First-principles data

Formula, Space group, Method, Remark, Energy of formation [eV/atom]
ZnPb4Te2Se3, "Cm, #8", PET-OMat-S (machine-learned potential), -, -0.44
HfZr3Co4Ni4In4, P-43m, DFT-HSE06, doubtful: it includes the strain energy of another functional's geometry, -0.54
Rb2LaLuTe4, "P2/m, #10", SevenNet-0 (machine-learned potential), -, -1.44
Si5C, Fmmm, optB88-vdW, doubtful: it includes the strain energy of another functional's geometry, 0.47
Ni2AgCuSn4, "P-3m1, #164", DFT-r2SCAN, -, -0.09
Sc4AgZn2Al, "C2, #5", PET-MAD-S 1.6 (machine-learned potential), -, -0.42
SrLaAgZn, "Cm, #8", DFT-r2SCAN, -, -0.24
Li2MgSnS4, "I-4, #82", AM05, doubtful: it includes the strain energy of another functional's geometry, -0.99
LiGeBiSe3, "Cm, #8", DFT-r2SCAN, -, -0.57
Bi8Se3, R-3m, TM, doubtful: it includes the strain energy of another functional's geometry, -0.18
PdAl8, "I4/mmm, #139", PET-MAD-S 1.6 (machine-learned potential), -, -0.19
silver aluminum selenide, "P42/m, #84", OFR2, -, -0.57
iron(III) sulfide, "P-31c, #163", PET-OMat-S (machine-learned potential), -, -0.37
Mn16SiGe, "C2/m, #12", PET-OMat-S (machine-learned potential), -, -0.08
Sc4S3Te3, Cm, rev-vdW-DF2, -, -1.56
Y3CoC4, "C2/m, #12", r2SCAN+rVV10, -, -0.41